{"compound": "bare Co(0001) surface", "system": "surface Co atom (bonded to 9 Co, and to W of the adsorbate; 0.1 Å below the adsorbate-free surface's top heavy atom) beside reacted WOCl4 (split into Cl3OW (on Co) and Cl (on Co)), adsorbed at an areal density of 1.19/nm²", "method": "RPBE ΔSCF on r2SCAN+rVV10 geometries", "remark": "its lab check passed, but had no case like this; its calibration, in a metal, may not carry over; other products may be lower; about the mean of a spin-split line", "BE(Co 2p3/2) relative to the Fermi edge with single-line experimental calibration [eV]": 778.48}
{"compound": "dried a-SiO2 with strained, exposed Si atoms and 1.4 free OH groups per nm²", "system": "Co atom (bonded to 7 C, and to Si of the surface) of intact adsorbed CoCp(CO)2, adsorbed at an areal density of 0.69/nm²", "method": "PBEsol ΔSCF on r2SCAN+rVV10 geometries", "remark": "its lab check passed, but had no case like this; one small patch, and a learned potential made the glass; the surface is metastable, as it has a lower form; its calibration, in a metal, may not carry over; at best metastable, as a reacted form is lower; less sure for a transition metal in a compound", "binding energy E_b of the cobalt 2p3/2 level with respect to the vacuum level of the surface without adsorbates (calibrated to one measured line) [eV]": 787.47}
{"compound": "clean (100) surface of MgO", "system": "Co atom (bonded to 7 C) of intact adsorbed CoCp(CO)2, adsorbed at an areal density of 0.71/nm²", "method": "PBEsol ΔSCF on r2SCAN+rVV10 geometries", "remark": "its lab check passed, but had no case like this; its calibration, in a metal, may not carry over; less sure, as electrons probably drifted into a level that the hole pulls down; less sure for a transition metal in a compound", "binding energy E_b of the cobalt 2p3/2 level with respect to the vacuum level of the surface without adsorbates (calibrated to one measured line) [eV]": 786.04}
{"compound": "bare CoSi2(111), ending in a Si-Co-Si trilayer", "system": "surface Co atom (bonded to 7 Si, and to Cl and Mo of the adsorbate; 0.4 Å below the adsorbate-free surface's top heavy atom) beside reacted MoOCl4 (split into Cl2MoO (on Co and Si), Cl (on Si) and Cl (on Co and Si)), coverage 0.91 per nm²", "method": "PBEsol ΔSCF on r2SCAN+rVV10 geometries", "remark": "its lab check passed, but had no case like this; its calibration, in a metal, may not carry over; other products may be lower", "BE(Co 2p3/2) relative to the Fermi edge with single-line experimental calibration [eV]": 778.50}
{"compound": "bare Ir(111) surface", "system": "Co atom (in C11H10Co2O5; bonded to 5 C and Co) of the adsorbed product of the step CCTBA → CO* + C11H10Co2O5* (CCTBA dissociates at its Co-C bond), adsorbed at an areal density of 0.98/nm²", "method": "RPBE ΔSCF on r2SCAN+rVV10 geometries", "remark": "its lab check passed, but had no case like this; its calibration, in a metal, may not carry over; the product may have lower forms; a charge-transfer final state, so the main line may lie higher; less sure for a transition metal in a compound", "BE(Co 2p3/2) relative to the Fermi edge with single-line experimental calibration [eV]": 779.70}